Calculated properties

| formula | symmetry | case | theory | remark | result |
|---|---|---|---|---|---|
| Li3InGeSe5 | Pna21 | - | r²SCAN | - | E_form -0.96 eV per atom |
| (0001) Ti4Pt15Bi surface | R-3m | slab: large | RPBE | - | energy of hydrogen adsorption with the revised Perdew–Burke–Ernzerhof (RPBE) functional -0.18 eV; RPBE adsorption energy of CO -1.06 eV; energy of adsorption of H minus that of CO using the Hammer–Hansen–Nørskov revised PBE (RPBE) functional 0.87 eV |
| Ga5AlSb5As | P3m1 | - | HSE06 | - | theoretical minimum vertical gap between the valence and conduction bands 0.54 eV; theoretical E_g (with SOC) 0.29 eV |
| CeIn(BO3)2 | R-3 | - | HSE06 | the magnetic order is undecided | maximum on-site magnetic moment 0.95 μ_B; magnetization 0.10 T; magnetic energy difference ΔE = E_other − E_FM (lowest-energy other order) 0.0 meV per magnetic atom |
| (10-2) Cu(HSO4)2 surface | P21/c | - | r²SCAN+U+rVV10 | - | specific surface energy 0.34 J m⁻² |
| (111) L12 Ni3Ge surface | - | - | RPBE | - | energy of hydrogen adsorption with the revised Perdew–Burke–Ernzerhof (RPBE) functional -0.77 eV |
| (301) Ba3SiO4 surface | I4/mcm | - | r²SCAN | - | work function Φ 2.20 eV |
| NaLaMgTeO6 | P21 | - | PBEsol | - | K_0 123 GPa |